| formula | system | theory | remark | result |
|---|---|---|---|---|
| polar o-phase of ZrO2 (Pca2₁) | in-plane cell vectors of the polar phase's (111) plane scaled by -1% biaxial strain, own orientation of lowest energy | r2SCAN+rVV10 | - | effective coordination number of zirconium 6.8; mean bond distance of Zr to its bonded neighbours 2.140 angstrom; effective coordination number of oxygen 3.4; mean bond distance of O to its bonded neighbours 2.139 angstrom |
| tetragonal P42/nmc ZrO2 with N occupying 3.12% of anion sites and compensating V_O on 1.56% of O sites | Zr32O61N2 supercell in its lowest-energy orientation, clamped to the +2% biaxially strained (111) plane of the polar phase | r2SCAN+rVV10 | the tetragonal cell is distorted, and is tetragonal only on average | effective coordination number of zirconium 6.4; mean bond distance of Zr to its bonded neighbours 2.150 angstrom; effective coordination number of oxygen 3.3; mean bond distance of O to its bonded neighbours 2.151 angstrom; effective coordination number of nitrogen 3.9; mean bond distance of N to its bonded neighbours 2.184 angstrom |